With MGGAC, we obtain for Ce₂N₂Se (#164) a calculated lowest direct bandgap of 1.289 eV.